Calculations on NiCu2Zn3 [P4/mmm] with DFT-LDA yield a volume of 11 Å3/atom.